Calculated properties

chalcopyrite silver gallium selenide, P_Se, 1 in 16 by DFT (r2SCAN) → lattice parameter along the a axis 5.993 angstrom, c-axis length 10.97 angstrom, average of the 4 shortest interatomic distances from the doping site 2.370 angstrom, relative change in volume per atom -1.026 %